MACE-MPA-0 (machine-learned potential) run on Zr3Ta5C8 [R-3m] finished: bulk modulus = 344 GPa
r2SCAN run on CdZnSe2 [P-4m2] finished: bulk modulus = 58 GPa